First-principles data

crystal & space group & method & calculated energy gap [eV] \\
\hline
ZrSn2O6 & P-31m & r2SCAN meta-GGA & 3.95 \\